Computed values

PET-MAD-S 1.6 (machine-learned potential) gives Pb5Zn2Se3Te4 in Imm2 (remark: without LO-TO splitting) a highest zone-center phonon frequency of 199 cm⁻¹.

DFT (r2SCAN) predicts that Cr8Ru in I4/mmm (-1.5% biaxial strain in the (001) plane) has a strain normal to the (001) plane of 0.984 %.

rVV10 gives C46H26Br6N8O12 in P-1 (remark: without LO-TO splitting) a highest zone-center phonon frequency of 3175 cm⁻¹.

hybrid DFT (HSE06) gives KV2S2O in P4/mmm (+1.6% biaxial strain in the (001) plane) a calculated band gap of 0.00 eV.

DFT (r2SCAN) gives V2WCr2 in R-3m a density of 9.980 g/cm³, a mean distance to the nearest neighbour of 2.547 Å, a lattice constant a of 4.171 Å, a lattice constant c of 12.91 Å and a mean distance from the Cr site to its 8 nearest neighbours of 2.559 Å.

DFT (r2SCAN) gives Fe6GaAl in P4/mmm a calculated band gap of 0.00 eV.

hybrid DFT (HSE06) gives Mg8SeTe7 in Fmm2 a mean electron effective mass of 0.20 electron masses.

SevenNet-0 (machine-learned potential) gives InGa5Sb3As3 in Pmm2 an elastic Debye temperature of 205.8 K.

DFT (r2SCAN) predicts that TiN in P-6m2 (on the lattice of MoN) has a density of states within about 0.2 eV of the Fermi level of 0.241 states/eV per atom, a mean Fermi velocity of 3.548 10⁵ m/s, a spin polarisation near the Fermi level of 0.74 %, a shear modulus (Hill average) of 166.6 GPa, a Young's modulus (Hill average) of 404.4 GPa and an elastic constant C11 of 523.8 GPa. Experiment gives unstrained TiN (Fm-3m) a shear modulus of 176.2 GPa and a Young's modulus of 450 GPa (298 K).

r2SCAN+rVV10 predicts that HfVO4 in I-4m2 (remark: doubtful: it includes the strain energy of another functional's geometry) has a formation energy of -3.22 eV per atom.

PET-OMAD-S (machine-learned potential) gives CdHg3Te4 in Pmn21 (-2.25% biaxial strain in the (001) plane) a volume of 33.6 Å³ per atom.

vdW-DF-C09 gives Ta2Co3NiSi6 in R3m (at 3 GPa) a density of states within about 0.4 eV of the Fermi level of 0.349 states/eV per atom.

DFT (PBEsol) predicts that Pb2Hg6Se4Te3S in Fmm2 has a volume of 32.8 Å³ per atom.

WC predicts that NiAg8In5 in Amm2 has a calculated band gap of 0.00 eV.

DFT (PBEsol) predicts that NiCu6Al7 in P2/m (remark: without LO-TO splitting) has a highest zone-center phonon frequency of 335 cm⁻¹.

r2SCAN+rVV10 predicts that K4NaLiB2P4 in Cm has a volume of 25.3 Å³ per atom.